Computed values

r2SCAN+rVV10 predicts that a surface Rh atom (bonded to 9 Rh, and to Cl and Zr of the adsorbate; 0.1 Å above the adsorbate-free surface's top heavy atom; one of 3 alike) beside intact adsorbed ZrCl4 on clean (111) surface of rhodium (θ = 1.01 nm⁻²) has a shortest bond length Rh-Rh of 2.66 Å, a longest bond length Rh-Rh of 2.76 Å, a bond length Rh-Cl (to the adsorbate) of 2.48 Å and a bond length Rh-Zr (to the adsorbate) of 3.22 Å.